Calculated properties

At the r2SCAN level, the (101) surface of ScZr5Ru4 (P4/mmm) (12.7 Å film) shows a γ_surf of 2.22 J m⁻².